Substitutional Ir (Ir<sub>Si</sub>) in c-silicon (μ<sub>tot</sub>(q = 0) = 1 μB, μ<sub>tot</sub>(q = -1) = 0 μB) was studied in DFT-r2SCAN (remark: one charge would lose its carrier to a band; from an extrapolated curve; such barriers missed their lab check, and real ones can be far lower), where its classical hole trapping barrier from configuration-coordinate potential energy curves, defect charge -1 before capture equals 2.12 eV.